First-principles data

Within GGA-PBEsol, RuCoPtNi (space group Pmmm) is found to have a calculated density of 13.85 g cm⁻³, an average nearest-neighbor distance of 2.562 Å, an a of 3.547 Å, a unit-cell parameter b of 3.698 Å, a lattice parameter c of 3.783 Å and an average distance from the Ru site to its 12 nearest neighbors of 2.600 Å. Within GGA-PBEsol, AgCuSn (space group I4mm) is found to have a calculated density of 9.347 g cm⁻³, an average nearest-neighbor distance of 2.739 Å, an a of 3.513 Å, a lattice parameter c of 8.355 Å and an average distance from the Sn site to its 14 nearest neighbors of 3.034 Å. AuBSe2 (space group P3m1) was studied in r²SCAN, where its calculated density equals 7.492 g cm⁻³, its average nearest-neighbor distance equals 2.269 Å, its a equals 3.086 Å, its lattice parameter c equals 9.830 Å and its average distance from the Se site to its first coordination shell equals 2.018 Å. Within GGA-PBE, rubidium cadmium fluoride (space group Pm-3m) is found to have a calculated density of 4.636 g cm⁻³, an average nearest-neighbor distance of 2.438 Å, an a of 4.503 Å and an average distance from the Rb site to its 12 nearest neighbors of 3.184 Å. When it is measured, the density is 4.971 g/cm³ (perovskite (cubic), 298 K, X-ray) and a = 4.398 Å (cubic perovskite, x-ray diffraction). Ca3ZnO4 (space group P4/mmm) was studied in GGA-PBEsol, where its calculated density equals 4.097 g cm⁻³, its average nearest-neighbor distance equals 2.213 Å, its a equals 3.318 Å, its lattice parameter c equals 9.192 Å and its average distance from the Zn site to its 6 nearest neighbors equals 2.283 Å. nickel (space group I4/mmm) was studied in GGA-PBEsol, where its calculated density equals 9.266 g cm⁻³, its average nearest-neighbor distance equals 2.402 Å, its a equals 2.901 Å, its lattice parameter c equals 2.501 Å and its average distance from the Ni site to its 14 nearest neighbors equals 2.559 Å. In experiments on Ni (fcc, Fm-3m), the density is 8.91 g/cm³ (298 K). AlB3Sb4 (space group P-6m2) was studied in PBE+D3(BJ), where its calculated density equals 4.689 g cm⁻³, its average nearest-neighbor distance equals 2.290 Å, its a equals 3.950 Å, its lattice parameter c equals 14.32 Å and its average distance from the Sb site to its 3 nearest neighbors equals 2.290 Å. Within GGA-PBEsol, Cs2LiInCl4 (space group P4mm) is found to have a calculated density of 3.223 g cm⁻³, an average nearest-neighbor distance of 2.866 Å, an a of 4.887 Å, a lattice parameter c of 11.42 Å and an average distance from the In site to its 5 nearest neighbors of 3.059 Å. Within GGA-PBEsol, Ga2AlP3 (space group P3m1) is found to have a calculated density of 3.550 g cm⁻³, an average nearest-neighbor distance of 2.357 Å, an a of 3.853 Å, a lattice parameter c of 9.436 Å and an average distance from the Ga site to its 4 nearest neighbors of 2.358 Å. In8P3As5 (space group Pm) (Pm ordered phase, 50% dissimilar pairs) was studied in r²SCAN, where its calculated density equals 5.246 g cm⁻³, its average nearest-neighbor distance equals 2.590 Å, its a equals 7.386 Å, its unit-cell parameter b equals 4.266 Å, its lattice parameter c equals 14.14 Å and its conventional-cell β equals 100.1 deg. ScGaO3 (space group R3c) was studied in GGA-PBEsol, where its calculated density equals 5.088 g cm⁻³, its average nearest-neighbor distance equals 1.960 Å, its a equals 5.173 Å, its lattice parameter c equals 13.75 Å and its average distance from the Sc site to its 6 nearest neighbors equals 2.114 Å. Hf2NbC2N (space group P3m1) was studied in GGA-PBE, where its calculated density equals 11.36 g cm⁻³, its average nearest-neighbor distance equals 2.257 Å, its a equals 3.233 Å, its lattice parameter c equals 7.881 Å and its average distance from the Nb site to its 6 nearest neighbors equals 2.261 Å.